DFT results

Crystal & System & Method & Remark & Result \\
\hline
Ru(0001)-(2×2)-O (0.25 ML, hcp sites) & reaction aniline → C6H7N* (in which its C bonds to the surface's O), surface cell area 1.01 nm², p = 10 Pa & transition-state theory on optB88-vdW//r2SCAN+rVV10 & r2SCAN+rVV10 missed its lab check on sticking probabilities; with estimated vibrations & log10 of the rate constant of the reaction from the adsorbed state in s⁻¹ (250 °C) 0.8 \\
amorphous SiO2 with 4.1 OH per nm² & reaction Ru(tmm)(CO)3 → Ru(tmm)(CO)2* + CO (Ru(tmm)(CO)3 = tricarbonyl(trimethylenemethane)ruthenium) at a full inhibitor layer of CF3COOH (bound by CF3COOH + OH* → C2O2F3* + H2O; 3.4 per nm²), less one molecule per cell,, 1.45 nm² cell, gas at 10 Pa & transition-state theory on HSE06-D3(BJ)//r2SCAN+rVV10 & not checked against measurements; an unconfirmed saddle; one patch of a glass that a learned potential made; the slab has a lower form; with estimated vibrations & log10 of the rate constant of the reaction from the adsorbed state in s⁻¹ (250 °C) -6.6 \\
bare W(110) & reaction [CH3O3S]* + HfCl4 → Cl* + [CH3O3S]HfCl3* at a full inhibitor layer of methanesulfonic acid (bound by MeSO3H → CH3SO3* + ½ H2; 6.1 per nm²), less one molecule per cell,, 1.48 nm² cell, gas at 10 Pa & transition-state theory on optB88-vdW//r2SCAN+rVV10 & not checked against measurements; an unconfirmed saddle; with estimated vibrations & log10 of the rate constant of the reaction from the adsorbed state in s⁻¹ (250 °C) 5.9 \\
TiN(111) ending in a complete oxygen layer at the would-be nitrogen sites, with every third O atom bonded to H & reaction O-H* + MoO2Br2 → O-MoOBr2(OH)*, surface cell area 0.93 nm², p = 10 Pa & transition-state theory on rev-vdW-DF2//r2SCAN+rVV10 & this method missed its lab check on sticking probabilities; crowded by its periodic images; the adsorbed molecule is an ion & log10 of the rate constant of the reaction from the adsorbed state in s⁻¹ (250 °C) 12.4; log10 of the forward rate per site in s⁻¹, ignoring the reverse reaction (250 °C) 4.1 \\